Calculated properties

[LDA] orthorhombic TiCu2 intermetallic (space group Cmcm), (001) slab, slab thickness = 8.7 Å: surface energy = 1.99 J/m²
[PBE+D3] SnGeO4 (space group Cmmm), (100) surface, 12.9 Å film: ionization potential = 7.93 eV
[optB86b-vdW] orthorhombic TaWSi4 (tantalum tungsten silicide) (space group Cmmm), (010) slab, slab thickness = 4.0 Å: work function = 4.59 eV
[GGA-PBE] monoclinic CoAl5 intermetallic (space group P2/m), neutral Co-site vacancy, +2% biaxial strain in the (001) plane (cubic {111}), 24-atom supercell, Co-rich conditions: formation energy = 1.53 eV
[GGA-PBEsol] Pb2SnS3 (space group P-3m1), neutral S vacancy (next to 6 Pb), 24-atom cell, from the pure elements: formation energy = 2.02 eV
[r²SCAN] NiCoB2 (space group P21/m): calculated band gap = 0.00 eV
[r²SCAN] orthorhombic SnSeS (space group Imma): lattice constant a = 7.472 Å, lattice constant b = 7.691 Å, lattice constant c = 10.62 Å
[PBE+D3(BJ)] Cu2AlGaS4 (space group I-4): calculated widest gap near the Fermi level = 1.255 eV, calculated gap between filled and empty levels = 1.255 eV
[optB86b-vdW] trigonal CoNiAs2 (cobalt nickel arsenide) (space group P-3m1): density of states within about 0.2 eV of the Fermi level = 0.690 states/eV per atom, mean Fermi velocity = 4.382 10⁵ m/s
[LDA] tetragonal chromium disulfide (CrS2) (space group I-42d): calculated band gap = 0.00 eV
[GGA-PBE] YScN2 (yttrium scandium nitride), (110) surface slab, t_film ≈ 10 Å, surface ∥ parent {100}_cubic, outermost Y → In: mean distance to the nearest neighbour = 2.250 Å, height between the outermost atoms = 7.145 Å, distance from a replaced site to the nearest atom of the rest of the film = 2.365 Å
[PBE+D3(BJ)] hexagonal MoSSe (space group P-6m2), neutral Mo-site vacancy (next to 6 Se), 24-atom supercell at +0.8% (0001) epitaxial strain: mean outward shift of the defect site's first shell of neighbours = -0.084 Å, largest shift of a host atom = 0.085 Å
[GGA-PBEsol] trigonal ordered Ga0.75Al0.25N(11-20) slab (space group P3m1), slab thickness = 6.4 Å: ionization potential = 5.97 eV
[GGA-PBE] hexagonal antiperovskite Ba3NSb(11-20) slab, slab thickness = 7.6 Å: mean distance to the nearest neighbour = 2.819 Å, distance between the film's outermost nuclei = 6.708 Å, shortest distance between two atoms = 2.528 Å
[PBE+D3] B1 lutetium monoselenide(110) slab, slab thickness = 4.0 Å: work function = 2.98 eV
[LDA] Nb2VSn (space group Ama2), (010) surface, 3.7 Å film: density of states within about 0.2 eV of the Fermi level = 1.179 states/eV per atom